- a 3-atom Ni cluster on bare TiN(111), ending in Ti, lowest flat-lying form: PBEsol (remark: the program warned about an electronic state; the slab's magnetism may be an artefact) shortest intracluster Ni–Ni distance 2.50 Å, shortest bond length to surface Ti 2.37 Å, total Bader charge of the cluster -2.10 e, cluster net spin magnetic moment from Hirshfeld analysis 0.3 μ_B, adhesion energy relative to the free cluster frozen in its supported geometry (positive = bound) 11.04 eV
- ferroelectric orthorhombic phase of HfO$_2$ with 75% Zr on cation sites, the dopants filling neighbouring cation layers perpendicular to [010] one after another, no applied stress or strain, modeled with a Zr$_{24}$Hf$_8$O$_{64}$ cell: r2SCAN mean strain-clamped static permittivity, electronic plus ionic 24.7, low-frequency dielectric constant along [100], the long axis, at constant strain 21.2, static dielectric constant along b at fixed strain 26.9, static k value along the polar c axis at fixed strain 26.1
- one Fe atom on free-standing monolayer 1H-MoTe2 with O in place of one Te of the upper face: HSE06+rVV10 on r2SCAN+rVV10 geometries (remark: not checked against measurements; assumes that the spin changes freely) permeation barrier across the sheet, referenced to the lowest-energy site 1.59 eV
- gas-phase reaction TiCp(NMe2)3 + HF → TiCpF(NMe2)2 + HNMe2: transition-state theory on CCSD(T)//PBE0-D3(BJ) (remark: not checked against measurements; the reactants first form a complex; the barrier from the reactants' complex may be much higher) log10(k$_{obs}$/s⁻¹) under pseudo-first-order conditions, 100 Pa co-reactant, 200 °C 4.3, log10(k$_{obs}$/s⁻¹) under pseudo-first-order conditions, 100 Pa co-reactant, 300 °C 3.8, log10(k$_{obs}$/s⁻¹) under pseudo-first-order conditions, 100 Pa co-reactant, 400 °C 3.5
- methylated amorphous SiO2 (a model of SiOCH), with 2.8 Si-CH3 and 1.4 OH per nm², reaction O-H* + Ru(EtCp)2 → O-Ru(EtCp)* + EtCpH (Ru(EtCp)2 = bis(ethylcyclopentadienyl)ruthenium) at a full inhibitor layer of bis(dimethylamino)dimethylsilane (bound by SiMe2(NMe2)2 + H* → SiC4H12N* + C2H7N; 0.7 per nm²), 1.45 nm² cell, gas at 10 Pa: transition-state theory on r2SCAN+rVV10 (remark: not checked against measurements; one patch of a glass that a learned potential made; the slab may have a lower form; with estimated vibrations) Arrhenius activation energy for product desorption into the gas phase at 250 °C 1.34 eV, log10 A (s⁻¹) for desorption of the gaseous product at 250 °C 19.2, decadic logarithm of the rate constant for release of the gaseous product from the surface in s⁻¹ at 250 °C 6.3
- amorphous organosilicate dielectric (SiCOH) averaging 0.67 methyl groups per silicon atom (simulated as Si$_{27}$C$_{18}$O$_{45}$H$_{54}$), reaction Si-CH3 + H2 → Si-H + CH4 of one molecule with one Si-CH3 bond, attack at the Si of one SiO3C1 unit, 1.83 Å bond picked for low saddle-point energy, leaving C attached to 3 H and 1 Si at 110°, 111° and 113° to this bond: PBE0-D3(BJ) on r2SCAN+rVV10 geometries (remark: the glass is a bond-switching model) calculated supercell bandgap at the Γ point prior to insertion of the molecule 7.88 eV, calculated cell bandgap at the Γ point with the molecule adjacent, prior to reaction 7.92 eV, calculated E$_g$(Γ) at the transition state 6.50 eV, calculated supercell band gap at Γ in the product state 7.89 eV
- dinickel silicide [Pnma], interstitial hydrogen diffusion, tunneling neglected, direction not specified: r2SCAN + harmonic transition-state theory (remark: not checked against measurements; reaching this path from the most stable site may cost more) diffusion coefficient ratio D(²H)/D(¹H) at 100 °C 0.95, diffusion coefficient ratio D(²H)/D(¹H) at 400 °C 0.81, diffusion coefficient ratio D(²H)/D(¹H) at 800 °C 0.75
- gas-phase conversion of the N,N'-dimethylacetamidinate complex Rh(Me-amd)(CO) to RhH(Me-amd)Cl(CO) by oxidative addition of HCl, Me-amd: N,N'-dimethylacetamidinate: ωB97X-D3(BJ) ΔS$_{rxn}$ at 298 K and 1 bar -146.0 J/(mol K), zero-point energy correction to the reaction enthalpy 8.2 kJ/mol
- the reaction Si2H6* + F* → SiH3SiH2* + HF* on Si-terminated tetragonal WSi2(112): harmonic transition-state theory on r2SCAN+rVV10//rev-vdW-DF2 (remark: the same calculation in rev-vdW-DF2 missed its lab check on barriers) 200 °C forward rate constant per site at unit coverages, log10(k/s⁻¹) -8.5, 300 °C forward rate constant per site at unit coverages, log10(k/s⁻¹) -4.9, 400 °C forward rate constant per site at unit coverages, log10(k/s⁻¹) -2.4, common logarithm of the rate constant of the back reaction in s⁻¹ per site, at 300 °C and unit coverages 2.4
- diamond cubic silicon, (Bi$_{Si}$–F$_{i}$) defect complex, charge 0, C3v symmetry, local vibrational mode: the only one, mainly a stretch of Si-F: r2SCAN harmonic vibrational frequency 571 cm^-1, harmonic mode frequency ω (64-site supercell, Brillouin zone sampled at one point) 575 cm^-1, harmonic vibrational frequency with silicon-30 substituted for silicon-28 at a site 1.72 Å from the defect's fluorine atom 565 cm^-1
- beta-Ga2O3 [C2/m], Se on O's site, threefold (two octahedral Ga neighbors) O site, neutral, 1e20 defects/cm³, averaged over directions: HSE06 (partly with r2SCAN force constants) + T-matrix and Boltzmann transport (remark: the same calculation in r2SCAN missed its lab check) lattice thermal conductivity at 300 K with defect scattering from the mass difference only 15.3 W/m·K, lattice thermal conductivity κ$_L$ at 300 K including only the force-constant perturbation of the defect 14.6 W/m·K
- amorphous oxide of In and Ga in the atomic ratio 2:1, In atom (bonded to 6 O; 2.64 Å from the defect) at interstitial H (charge -1; as a hydroxyl; nearest metals Ga at 2.4 Å, In at 2.5 Å, Ga at 2.6 Å, In at 2.6 Å and In at 2.7 Å): HSE06 on r2SCAN geometries (remark: such values missed their lab check, which had only other elements; a learned potential made the glass; metals trap two of the electrons, and in HSE06 such forms are almost never as stable as charge +1) C_Q(¹¹⁵In) -460 MHz